Simulation summary

According to r²SCAN, La substituting for Y in Mg2YGe2 (space group I4/mmm) (1 in 5) has a lattice constant a of 4.248 Å, a lattice constant c of 11.78 Å, a mean distance from the doped site to its 16 nearest neighbours of 3.455 Å and a change in volume per atom of 1.500 %.